Simulation summary

With PET-OMat-S (machine-learned potential), we obtain for Cd2HgSeTe2 (Cmc21, No. 36) a shear modulus (Hill average) of 13.37 GPa, a Young's modulus (Hill average) of 35.78 GPa, a Poisson's ratio (Hill average) of 0.338, a longitudinal speed of sound in a polycrystal of 2.988 km/s, a transverse speed of sound in a polycrystal of 1.478 km/s and an elastic Debye temperature of 152.0 K.
With SevenNet-0 (machine-learned potential), we obtain for YNiAl4Ge2 (R-3m) a shear modulus (Hill average) of 25.48 GPa, a Young's modulus (Hill average) of 69.54 GPa, an elastic constant C11 of 125.2 GPa, an elastic constant C12 of 66.65 GPa, an elastic constant C13 of 69.37 GPa and an elastic constant C33 of 111.4 GPa.
With MACE-MPA-0 (machine-learned potential), we obtain for MnRhCoSi (F-43m, No. 216) a shear modulus (Hill average) of 69.15 GPa, a Young's modulus (Hill average) of 186.6 GPa, an elastic constant C11 of 256.9 GPa, an elastic constant C12 of 181.2 GPa, an elastic constant C44 of 103.5 GPa and a Poisson's ratio (Hill average) of 0.349.
Calculations on Ga2Al2S2TeSe3 (P1, No. 1) with PET-OMAD-S (machine-learned potential) yield a shear modulus (Hill average) of 20.78 GPa, a Young's modulus (Hill average) of 50.57 GPa, a highest zone-centre vibration of the computed cell of 462.3 cm⁻¹, an energy of mixing from GaAlSSe2 and GaAlSTe2 in the Cc structure of 2.046 meV/atom, a Poisson's ratio (Hill average) of 0.217 and a longitudinal speed of sound in a polycrystal of 3.703 km/s.
With PET-OMat-S (machine-learned potential), we obtain for Mg4Ag5Zn (P4/mmm, No. 123) a shear modulus (Hill average) of 27.21 GPa, a Young's modulus (Hill average) of 71.78 GPa, an elastic constant C11 of 81.28 GPa, an elastic constant C12 of 58.88 GPa, an elastic constant C13 of 58.22 GPa and an elastic constant C33 of 81.22 GPa.
With PET-OMat-S (machine-learned potential), we obtain for SrCaZn2Si2 (P-3m1) a shear modulus (Hill average) of 39.29 GPa, a Young's modulus (Hill average) of 93.80 GPa, an elastic constant C11 of 136.8 GPa, an elastic constant C12 of 22.05 GPa, an elastic constant C13 of 30.10 GPa and an elastic constant C33 of 56.20 GPa.
Calculations on CdZnSn2Sb4 (Ama2, No. 40) with MACE-MPA-0 (machine-learned potential) yield a shear modulus (Hill average) of 10.23 GPa, a Young's modulus (Hill average) of 28.21 GPa, a highest zone-centre vibration of the computed cell of 190.5 cm⁻¹, a Poisson's ratio (Hill average) of 0.379, a longitudinal speed of sound in a polycrystal of 3.095 km/s and a transverse speed of sound in a polycrystal of 1.366 km/s.
With PET-OMat-S (machine-learned potential), we obtain for Mn10FeNiCo8 (I4/mmm, No. 139) a shear modulus (Hill average) of 89.44 GPa, a Young's modulus (Hill average) of 226.5 GPa, a highest zone-centre vibration of the computed cell of 292.4 cm⁻¹, an energy of mixing from Mn5FeCo4 and Mn5NiCo4 in the P4/mmm structure of 3.177 meV/atom, a Poisson's ratio (Hill average) of 0.267 and a longitudinal speed of sound in a polycrystal of 5.895 km/s.
Calculations on Pd2Au3CuSn6 (C2/m, No. 12) with PET-OMat-S (machine-learned potential) yield a shear modulus (Hill average) of 20.74 GPa, a Young's modulus (Hill average) of 57.30 GPa, a Poisson's ratio (Hill average) of 0.382, a longitudinal speed of sound in a polycrystal of 3.302 km/s, a transverse speed of sound in a polycrystal of 1.444 km/s and an elastic Debye temperature of 173.3 K.
With EAM (force field), we obtain for Fe2PtPd (P4/mmm) a shear modulus (Hill average) of 56.34 GPa, a Young's modulus (Hill average) of 153.9 GPa, an elastic constant C11 of 293.4 GPa, an elastic constant C12 of 121.0 GPa, an elastic constant C13 of 173.3 GPa and an elastic constant C33 of 207.9 GPa.
Calculations on Ba4Si2SeS7 (P1, No. 1) with MACE-MPA-0 (machine-learned potential) yield a shear modulus (Hill average) of 14.07 GPa, a Young's modulus (Hill average) of 36.37 GPa, a highest zone-centre vibration of the computed cell of 511.9 cm⁻¹, an energy of mixing from Ba2SiSe4 and Ba2SiS4 in the P21/m structure of 5.868 meV/atom, a Poisson's ratio (Hill average) of 0.292 and a longitudinal speed of sound in a polycrystal of 3.562 km/s.
With PET-OMat-S (machine-learned potential), we obtain for Au6Cu5In (P2/m, No. 10) a shear modulus (Hill average) of 18.67 GPa, a Young's modulus (Hill average) of 53.38 GPa, a Poisson's ratio (Hill average) of 0.430, a longitudinal speed of sound in a polycrystal of 3.267 km/s, a transverse speed of sound in a polycrystal of 1.147 km/s and an elastic Debye temperature of 154.9 K.
With PET-OMat-S (machine-learned potential), we obtain for Mn2CrCo6Ge3 (C2/m, No. 12) a shear modulus (Hill average) of 86.30 GPa, a Young's modulus (Hill average) of 223.1 GPa, a highest zone-centre vibration of the computed cell of 292.1 cm⁻¹, an energy of mixing from MnCo2Ge and CrCo2Ge in the P4/mmm structure of -0.057 meV/atom, a Poisson's ratio (Hill average) of 0.292 and a longitudinal speed of sound in a polycrystal of 5.875 km/s.
With PET-OMat-S (machine-learned potential), we obtain for In2Cu2Hf2SeS5 (Pm, No. 6) a shear modulus (Hill average) of 19.83 GPa, a Young's modulus (Hill average) of 50.61 GPa, a highest zone-centre vibration of the computed cell of 317.6 cm⁻¹, an energy of mixing from InCuHfSe3 and InCuHfS3 in the P21/m structure of 7.696 meV/atom, a Poisson's ratio (Hill average) of 0.276 and a longitudinal speed of sound in a polycrystal of 3.330 km/s.
With MACE-MPA-0 (machine-learned potential), we obtain for Cr3Pd2 (I4/mmm, No. 139) (remark: doubtful: it relaxed to a cell whose proportions differ from the given one's by over 8%) a shear modulus (Hill average) of 47.39 GPa, a Young's modulus (Hill average) of 127.5 GPa, an elastic constant C11 of 191.2 GPa, an elastic constant C12 of 91.33 GPa, an elastic constant C13 of 127.2 GPa and an elastic constant C33 of 165.2 GPa.
With MACE-MPA-0 (machine-learned potential), we obtain for Au2SbTe (R-3m) a shear modulus (Hill average) of 18.51 GPa, a Young's modulus (Hill average) of 51.25 GPa, an elastic constant C11 of 98.50 GPa, an elastic constant C12 of 54.83 GPa, an elastic constant C13 of 67.87 GPa and an elastic constant C33 of 86.04 GPa.